crystal of GaSb grown at anion share 0.73 and a temperature of 700 °C, with beryllium doping of 10^19.65 per cm³ / our DFT code (r2SCAN) / base-10 logarithm of the hole concentration per cm³: 19.65 / acceptor ionization energy: 0.00997 eV / solute supersaturation Δμ: -0.498 eV
crystal of ZnTe grown at anion share 1 and a temperature of 925 °C, with lithium doping of 10^18.3 per cm³ / VASP (PBEsol with hybrid band edges) / base-10 logarithm of the hole concentration per cm³: 18.11 / log₁₀(solubility/cm⁻³): 20.95 / solute supersaturation Δμ: -0.571 eV
ZnSe–ZnS mixed crystal with 10% ZnS and N impurities at a density of 10^16 cm⁻³ (growth conditions: 1000 °C, anion share 0) / VASP (PBEsol with hybrid band edges) / base-10 logarithm of the hole concentration per cm³: 15.31 / log10 of the compensating charge density in cm⁻³: 15.9 / solute supersaturation Δμ: -0.964 eV
crystal of GaSe grown at anion share 1 and a temperature of 800 °C, with zinc doping of 10^18 per cm³ / VASP (PBEsol) / base-10 logarithm of the hole concentration per cm³: 17.68 / solute supersaturation Δμ: -0.0839 eV
crystal of GaP grown at anion share 0.45 and a temperature of 1000 °C, with beryllium doping of 10^18.95 per cm³ / VASP (PBEsol) / base-10 logarithm of the hole concentration per cm³: 18.95 / acceptor ionization energy: 0.0392 eV / solute supersaturation Δμ: -0.804 eV
crystal of ZnTe grown at anion share 1 and a temperature of 700 °C, with copper doping of 10^16.7 per cm³ / VASP (PBEsol with hybrid band edges) / base-10 logarithm of the hole concentration per cm³: 16.89 / acceptor ionization energy: 0.109 eV / log10 of the compensating charge density in cm⁻³: 13.35 / log₁₀(solubility/cm⁻³): 19.34 / solute supersaturation Δμ: -0.839 eV
aluminum-doped germanium with a dopant concentration of 10^19.75 cm⁻³, grown at 675 °C under a hydrogen partial pressure of 10^−1.5 bar and subsequently annealed at 675 °C / HSE (25% exact exchange in Si, 33% in Ge) defect energies with mass action / base-10 logarithm of the hole concentration per cm³: 19.75 / log₁₀(solubility/cm⁻³): 20.43 / solute supersaturation Δμ: -0.368 eV
WS2, doped with 10^19 cm⁻³ Ta, grown at 900 °C with anion share 0 / HSE06 defect energies in mass action / base-10 logarithm of the hole concentration per cm³: 17.75 / solute supersaturation Δμ: -0.923 eV
CuI, doped with 10^16 cm⁻³ Na, grown at 350 °C with anion share 1 / VASP (PBEsol with hybrid band edges) / base-10 logarithm of the hole concentration per cm³: 19.48 / acceptor ionization energy: 0.150 eV / log10 of the compensating charge density in cm⁻³: 17.88 / solute supersaturation Δμ: -0.158 eV
silicon (dopant: thallium, concentration: 10^20.25 atoms/cm³, growth temperature: 900 °C) / VASP (PBEsol) / base-10 logarithm of the hole concentration per cm³: 20.25 / acceptor ionization energy: 0.107 eV / log10 of the compensating charge density in cm⁻³: 15.28 / solute supersaturation Δμ: 1.87 eV
CuI with 40% CuBr, doped with 10^18.5 cm⁻³ Li, grown at 200 °C with anion share 0.8 / HSE (33% exact exchange) defect energies in mass action / base-10 logarithm of the hole concentration per cm³: 19.37
crystal of GaP grown at anion share 0.5 and a temperature of 800 °C, with magnesium doping of 10^16.9 per cm³ / our DFT code (r2SCAN) / base-10 logarithm of the hole concentration per cm³: 16.88 / acceptor ionization energy: 0.0392 eV / solute supersaturation Δμ: -0.646 eV
crystal of GaAs grown at anion share 0.4 and a temperature of 1000 °C, with beryllium doping of 10^18.35 per cm³ / VASP (PBEsol with hybrid band edges) / base-10 logarithm of the hole concentration per cm³: 18.35 / log10 of the compensating charge density in cm⁻³: 15.08 / solute supersaturation Δμ: -0.940 eV
Ga-doped SiGe (45% Ge, [Ga] = 10^19.5 cm⁻³) grown at 600 °C / our DFT code (r2SCAN) / base-10 logarithm of the hole concentration per cm³: 19.50 / acceptor ionization energy: 0.0257 eV / log₁₀(solubility/cm⁻³): 20.27 / solute supersaturation Δμ: -0.295 eV
hexagonal 4H-SiC with Al at a doping level of 10^20.4 cm⁻³ (growth conditions: 2200 °C, anion share 1) / VASP (PBEsol with hybrid band edges) / base-10 logarithm of the hole concentration per cm³: 18.08 / log10 of the compensating charge density in cm⁻³: 18.35 / solute supersaturation Δμ: 0.0354 eV
4H-SiC crystal grown in hydrogen (10^−1 bar, 2200 °C, anion share 1) with Al incorporated at 10^20 cm⁻³ and then heat-treated at 1200 °C / HSE06 defect energies in mass action (remark: hydrogen from H2 or its compound with the anion, whichever gives it the lower chemical potential) / base-10 logarithm of the hole concentration per cm³: 18.92 / solute supersaturation Δμ: -0.280 eV
germanium (dopant: gallium, concentration: 10^15.2 atoms/cm³, growth temperature: 900 °C) / VASP (PBEsol with hybrid band edges) / base-10 logarithm of the hole concentration per cm³: 15.20 / acceptor ionization energy: 0.00817 eV / log₁₀(solubility/cm⁻³): 20.67 / solute supersaturation Δμ: -1.89 eV
GaAs–GaP mixed crystal with 40% GaP and Mg impurities at a density of 10^19.9 cm⁻³ (growth conditions: 600 °C, anion share 0.4) / our DFT code (r2SCAN) / base-10 logarithm of the hole concentration per cm³: 19.77 / log10 of the compensating charge density in cm⁻³: 18.84 / log₁₀(solubility/cm⁻³): 18.35 / solute supersaturation Δμ: 0.517 eV
SnS, doped with 10^18.8 cm⁻³ Tl, grown at 300 °C with anion share 1 / VASP (PBEsol with hybrid band edges) / base-10 logarithm of the hole concentration per cm³: 18.81 / acceptor ionization energy: 0.00175 eV / log₁₀(solubility/cm⁻³): 19.97 / solute supersaturation Δμ: -0.299 eV
niobium-doped MoS2 with a dopant concentration of 10^19 cm⁻³, annealed at 425 °C after growth at 900 °C, an anion share of 0.4 and a hydrogen partial pressure of 10^−3.5 bar / our DFT code (r2SCAN) (remark: hydrogen from H2 or its compound with the anion, whichever gives it the lower chemical potential) / base-10 logarithm of the hole concentration per cm³: 18.46 / log₁₀(solubility/cm⁻³): 20.45 / solute supersaturation Δμ: -0.749 eV
4H-SiC with aluminum and germanium doping concentrations of 10^20.5 and 10^19.8 cm^-3, respectively, grown at 2200 °C and anion share 0.9 / HSE06 defect energies in mass action / base-10 logarithm of the hole concentration per cm³: 19.75 / log₁₀(solubility/cm⁻³): 20.29 / solute supersaturation Δμ: 0.219 eV
ZnTe, doped with 10^18.82 cm⁻³ P, grown at 850 °C with anion share 0.55 / HSE (33% exact exchange) defect energies in mass action / base-10 logarithm of the hole concentration per cm³: 18.82 / log10 of the compensating charge density in cm⁻³: 14.33
silicon (dopant: gallium, concentration: 10^20.45 atoms/cm³, growth temperature: 1200 °C) / VASP (PBEsol with hybrid band edges) / base-10 logarithm of the hole concentration per cm³: 20.44 / acceptor ionization energy: 0.0431 eV / log₁₀(solubility/cm⁻³): 20.04 / solute supersaturation Δμ: 0.251 eV
crystal of SnSe grown at anion share 1 and a temperature of 700 °C, with lithium doping of 10^19.6 per cm³ / VASP (PBEsol with hybrid band edges) / base-10 logarithm of the hole concentration per cm³: 19.86 / acceptor ionization energy: 0.00087 eV / solute supersaturation Δμ: -0.221 eV